Simulation summary

| crystal | space group | case | functional | result |
|---|---|---|---|---|
| tetragonal Ba2Pt2Pd2Sb3 | I-4m2, No. 119 | - | PBEsol | enthalpy of formation -0.74 eV per atom |
| monoclinic Tl2Ti2O7 | C2/m, No. 12 | - | PBEsol+U | volume 15.0 Å^3/atom |
| orthorhombic ordered LaPtSi0.5Ge1.5 | Amm2, No. 38 | uniaxially strained by -3% along [001] | r²SCAN | D(E) averaged from about 0.2 eV below to about 0.2 eV above E_F 0.342 states/eV per atom; σ (uniaxial, tension positive) -4.121 GPa |
| rhombohedral HfZrSnSe6 | R3, No. 146 | - | r2SCAN+D3(BJ) | volume 25.9 Å^3/atom |
| orthorhombic TaIn2O4 | Imma, No. 74 | - | HSE06 | D(E) averaged from about 0.4 eV below to about 0.4 eV above E_F 0.104 states/eV per atom |
| rhombohedral zirconium diselenide | R-3m, No. 166 | - | PET-OMat-S+D3(BJ) (machine-learned potential) | B_0 37 GPa |
| orthorhombic Fe8Co3Pt2Ni3 | Amm2, No. 38 | +1.6% (100) biaxial strain, out-of-plane dimension fixed | r²SCAN | net magnetization 1.95 μB/atom |
| monoclinic PNO | Cc, No. 9 | - | PBEsol | m_e* 1.15 m0 |